Simulation summary

Ti6GaSb (P-6m2), at 7.5 GPa | PET-OMat-S (machine-learned potential) | V/N 16 Å^3/atom